DFT results

LiPrGe in P-62m | HSEsol | maximum local spin moment: 2.001 μ_B
2H-NbSe2, Cr on the Nb site, 1 out of 8 | HSE06 | maximum local spin moment: 3.047 μ_B
Hf2Fe7 in C2/m | HSE06 | maximum local spin moment: 2.996 μ_B
ScIn2CrS6 in R3 | PBEsol | maximum local spin moment: 2.651 μ_B
Au2FeCoF12 in P-1 | HSE06 | maximum local spin moment: 4.302 μ_B
NaCuF3 in Pnma, (001) face, 5.4 Å thick | HSE06 | maximum local spin moment: 0.823 μ_B
BaCo2S3 in Cmcm, Cl on the S site (4-fold site), 1 out of 12 | r2SCAN+rVV10 | maximum local spin moment: 2.083 μ_B
Yb2MnSe4 in Fd-3m, neutral missing Mn atom, 28-atom host supercell | PBEsol | maximum local spin moment: 3.719 μ_B
RbK2OsO4 in I-4m2, (100) face, 15.8 Å thick | rMS-RPBEl | maximum local spin moment: 0.648 μ_B
Cs4RbCuO2Se in P4/mmm, F on the O site, 1 out of 8 | r2SCAN | maximum local spin moment: 0.014 μ_B
Cs2CrF6, thin (110)-oriented layer, around 13 angstroms thick, outermost fluorine swapped out for chlorine | HSE06 | maximum local spin moment: 1.764 μ_B
KFeMo2O8 in P-3 | r2SCAN | maximum local spin moment: 4.076 μ_B
Ta2CrSe4Te2 in P3m1, Cl on the Se site (site 4 of 4), 6.25% Cl doping | HSE06 | maximum local spin moment: 3.323 μ_B
double perovskite Sr2AlNbO6, Pd on the Nb site, 1 out of 4 | r2SCAN | maximum local spin moment: 0.122 μ_B
Ni2V2O7 in C2/m | r2SCAN | maximum local spin moment: 1.661 μ_B
MoZnInF6 in P312, neutral F vacancy, 27-atom cell | PBEsol | maximum local spin moment: 2.020 μ_B
LiRuBi2O6 in P21/c | r2SCAN (remark: not the ground state) | maximum local spin moment: 1.692 μ_B
Cu2CrGaO4 in C2/m | LDA | maximum local spin moment: 2.924 μ_B
KHBr2 in P63/mmc, neutral missing Br atom, 32-atom host supercell | HSE06 (remark: doubtful: two programs disagree under PBEsol) | maximum local spin moment: 0.654 μ_B
MnN4H8Cl2 in C2/m | rSCAN | maximum local spin moment: 4.529 μ_B
Tl2MnCl2Br4 in I4/mmm, (101) face, 17.1 Å thick | HSE06 | maximum local spin moment: 3.392 μ_B
Cs2AuMnBr6 in I4/mmm, (100) face, 15.4 Å thick | r2SCAN | maximum local spin moment: 4.003 μ_B
NaFeO2 in Pc | r2SCAN+rVV10 | maximum local spin moment: 3.682 μ_B; vs lab value: NaFeO2 (β, Pna21): ordered moment 4.2 μB (for Fe, 290 K)
AlNbO4 in F-43m, N substituting for O, 1 in 16 | HSE06 (remark: doubtful: differences from other cells or methods may come from unequal k-meshes, smearings or other settings) | maximum local spin moment: 0.589 μ_B
Rb2RhF6 in P-3m1, (11-20) face, 8.8 Å thick | r2SCAN+D3(BJ) | maximum local spin moment: 0.679 μ_B
CaCu3Sn4O12 in Im-3 | LDA (remark: doubtful: the run may have ended in a false, metastable or unconverged electronic or spin state) | maximum local spin moment: 0.000 μ_B
CaMnF6 in C2/m, (010) surface, 14.3 Å film | PBEsol | maximum local spin moment: 2.475 μ_B
NpSeO5, two-dimensional (2D) nanosheet | LDA+U | maximum local spin moment: 1.109 μ_B
LuVNO in P4/mmm | r2SCAN | maximum local spin moment: 2.411 μ_B
β-CuCNS in P63mc, Ta on the Cu site, 1 out of 8 | PBE0 (remark: doubtful: differences from other cells or methods may come from unequal k-meshes, smearings or other settings) | maximum local spin moment: 0.565 μ_B
Ca2MnSe3 in Cmcm | AK13 | maximum local spin moment: 4.378 μ_B
Ca2RhF8 in C2/m | HSE12s | maximum local spin moment: 0.693 μ_B